DFT results

crystal	symmetry	theory	computed lowest direct band-gap energy E_dir [eV]
Pb4ZnS5	R-3m	HSE06	0.887